Crystal  Space group  Theory  Result
Ti2O3F  Pnnm, no. 58  r2SCAN+U  hole mass parallel to the c-axis 0.60 m_0; effective hole mass parallel to b 21 m_0; hole eff. mass (a direction) 43 m_0
LiTl2PSe4  I-4, no. 82  r2SCAN+rVV10  m_h* (ab plane) 0.58 m_0; hole mass parallel to the c-axis 0.73 m_0
NH4N2SO2F5  P21/m  r2SCAN+rVV10  hole eff. mass (a direction) 18 m_0; effective hole mass parallel to b 46 m_0
Li2NpBr6  P-31c  r2SCAN+rVV10  m_h* (ab plane) 14 m_0
K4InBr4Cl  I4/m, no. 87  r2SCAN+rVV10  m_h* (ab plane) 9.5 m_0; hole mass parallel to the c-axis 0.46 m_0
K6Br3Cl2F  C2/m  r2SCAN+rVV10  hole eff. mass (a direction) 2.7 m_0; effective hole mass parallel to b 2.8 m_0; hole effective mass perpendicular to the ab plane 31 m_0
Ba2ErInS5  Cmc21  r2SCAN+rVV10  effective hole mass parallel to b 0.71 m_0; hole mass parallel to the c-axis 2.9 m_0; hole eff. mass (a direction) 3.3 m_0
WOCl4  I4  r2SCAN+rVV10  m_h* (ab plane) 7.6 m_0; hole mass parallel to the c-axis 31 m_0
LaCuHf2N4  Cmcm  DFT-r2SCAN  hole mass parallel to the c-axis 0.65 m_0; hole eff. mass (a direction) 0.65 m_0; effective hole mass parallel to b 1.6 m_0
M′-type NdTaO4  -  DFT-r2SCAN  hole mass 3° off [10−1] 1.2 m_0; effective hole mass parallel to b 3.0 m_0; m_h* along [101] 3.7 m_0
Tl2DyGaI6  R3, no. 146  r2SCAN+rVV10  m_h* (ab plane) 0.66 m_0; hole mass parallel to the c-axis 2.1 m_0
Sr3GeS4  Pmm2, no. 25  r2SCAN+rVV10  hole eff. mass (a direction) 0.40 m_0; hole mass parallel to the c-axis 0.80 m_0; effective hole mass parallel to b 5.0 m_0
KLi2ScCl6  R3, no. 146  DFT-r2SCAN  m_h* (ab plane) 8.8 m_0; hole mass parallel to the c-axis 12 m_0
C9H8N3O5SV  P21/m, no. 11  r2SCAN+rVV10  effective hole mass parallel to b 2.4 m_0; hole effective mass perpendicular to the ab plane 2.6 m_0; hole eff. mass (a direction) 21 m_0
chalcopyrite BeSiAs2  -  DFT-r2SCAN  m_h* (ab plane) 0.35 m_0; hole mass parallel to the c-axis 0.36 m_0
Cs2Tl3InBr6  C2/m, no. 12  r2SCAN+rVV10  hole mass parallel to the c-axis 0.55 m_0; effective hole mass parallel to b 0.57 m_0; hole effective mass perpendicular to the bc plane 22 m_0
NiSbF5  P-1, no. 2  r2SCAN+U  hole mass 25° off [11−1] 1.9 m_0; hole mass 10° off [1−1−1] 7.1 m_0; hole mass 24° off [1−11] 30 m_0
Na2Ba4Ru2O11  Amm2, no. 38  DFT-r2SCAN  hole eff. mass (a direction) 3.6 m_0; hole mass parallel to the c-axis 5.8 m_0; effective hole mass parallel to b 38 m_0
TlCuZrSe2S  Cmcm, no. 63  DFT-r2SCAN  hole eff. mass (a direction) 0.26 m_0; hole mass parallel to the c-axis 0.93 m_0
KBePO4  Pna21, no. 33  DFT-r2SCAN  hole eff. mass (a direction) 2.2 m_0; effective hole mass parallel to b 3.6 m_0; hole mass parallel to the c-axis 13 m_0
MnAs2O4  P42/mbc  r2SCAN+U  hole mass parallel to the c-axis 2.0 m_0
SrLa2ZnO5  I4/mcm  DFT-r2SCAN  m_h* (ab plane) 1.6 m_0; hole mass parallel to the c-axis 1.5 m_0
SrB2O4  Cccm, no. 66  DFT-r2SCAN  hole eff. mass (a direction) 1.3 m_0; effective hole mass parallel to b 4.7 m_0; hole mass parallel to the c-axis 4.8 m_0
K4W2OCl10  I4/mmm, no. 139  r2SCAN+U+rVV10  m_h* (ab plane) 3.8 m_0; hole mass parallel to the c-axis 0.64 m_0